DFT results

cubic AlFeLa$_2$O$_6$ in #225
functional: GGA-PBEsol
DOS near E$_F$ (about ±0.2 eV): 0.481 states/eV per atom
spin polarisation near the Fermi level: -99.88 %
largest on-site spin moment: 0.883 μ_B